First-principles data

Pd5Te3 (space group Cmcm, no. 63) was studied in r2SCAN+rVV10, where its calculated density equals 10.10 g/cc, its energy above the lowest-energy combination of other phases equals 102 meV atom⁻¹, its cohesive energy per atom equals 3.99 eV per atom and its total DOS at the Fermi energy equals 0.41 per eV per atom.
Mn4AlSnGe (space group P4/nmm) was studied in r2SCAN meta-GGA, where its calculated density equals 6.55 g/cc, its cohesive energy per atom equals 3.48 eV per atom and its total DOS at the Fermi energy equals 0.412 per eV per atom.
MgSnSe (space group P-3m1) was studied in r2SCAN+rVV10, where its calculated density equals 4.40 g/cc, its energy above the lowest-energy combination of other phases equals 68 meV atom⁻¹, its cohesive energy per atom equals 3.58 eV per atom and its total DOS at the Fermi energy equals 0.09 per eV per atom.
Within r2SCAN meta-GGA, Nb3InO6 (space group P-42_1m, no. 113) is found to have a calculated density of 6.03 g/cc, an energy above the lowest-energy combination of other phases of 71 meV atom⁻¹, a cohesive energy per atom of 6.32 eV per atom and a total DOS at the Fermi energy of 0.31 per eV per atom.
Within r2SCAN meta-GGA, Co4Mn2SiAs (space group I4_1/amd, no. 141) is found to have a calculated density of 8.23 g/cc, an energy above the lowest-energy combination of other phases of 24 meV atom⁻¹, a cohesive energy per atom of 4.46 eV per atom and a total DOS at the Fermi energy of 0.24 per eV per atom.
As measured, Li2Se (Fm-3m) has a density of 2.91 g/cm³ and a cohesive energy of 3.34 eV per atom (heats of formation). lithium selenide (Li2Se) (space group C2/m, no. 12) was studied in r2SCAN meta-GGA, where its calculated density equals 2.84 g/cc and its cohesive energy per atom equals 3.29 eV per atom.
Al2CuSbO6 (space group P-1, no. 2) was studied in r2SCAN+rVV10, where its calculated density equals 5.49 g/cc, its energy above the lowest-energy combination of other phases equals 75 meV atom⁻¹ and its cohesive energy per atom equals 5.44 eV per atom.
Pd3Ni2 (space group I4/mmm, no. 139) was studied in r2SCAN meta-GGA, where its calculated density equals 10.81 g/cc, its cohesive energy per atom equals 4.32 eV per atom and its total DOS at the Fermi energy equals 0.832 per eV per atom.
Within r2SCAN+rVV10, Be7C2N2 (space group Fd-3m, no. 227) is found to have a calculated density of 2.60 g/cc, an energy above the lowest-energy combination of other phases of 82 meV atom⁻¹ and a cohesive energy per atom of 5.40 eV per atom.
Within r2SCAN+rVV10, GaRuMnTi (space group F-43m, no. 216) is found to have a calculated density of 8.21 g/cc, an energy above the lowest-energy combination of other phases of 49 meV atom⁻¹, a cohesive energy per atom of 5.03 eV per atom and a total DOS at the Fermi energy of 0.46 per eV per atom.
Within r2SCAN+rVV10, Fe3TaSe5 (space group C2/m) is found to have a calculated density of 7.27 g/cc, an energy above the lowest-energy combination of other phases of 109 meV atom⁻¹, a cohesive energy per atom of 4.53 eV per atom and a total DOS at the Fermi energy of 0.59 per eV per atom.
GeV3OS4 (space group C2/m, no. 12) was studied in r2SCAN+rVV10, where its calculated density equals 4.28 g/cc, its energy above the lowest-energy combination of other phases equals 80 meV atom⁻¹ and its cohesive energy per atom equals 5.06 eV per atom.